HfScTi₂P₂ (P4mm, no. 99); HSE06 hybrid DFT; volume 16.1 Å³ per atom